Simulation summary

At the PBE0-D3(BJ)/SMD//B3LYP-D4 level, the aqueous reaction HF + SiH(OH)(SiH3)(SnH3) → SiF(OH)(SiH3)(SnH3) + H2 (undissociated molecules at 1 mol/L in pure water, no explicit solvent) (remark: checked against only a few measurements; the continuum hydrates HF too weakly) shows a Gibbs energy of reaction at 25 °C of -96.8 kJ/mol.
At the LC-ωPBE-D3(BJ)/SMD//B3LYP-D4 level, the aqueous reaction Si(OH)2(OSiH3)(C(CH3)3) + H2O → Si(OH)3(C(CH3)3) + SiH3(OH) (undissociated molecules at 1 mol/L in pure water, no explicit solvent) (remark: checked against only a few measurements) shows a Gibbs energy of reaction at 25 °C of 8.9 kJ/mol.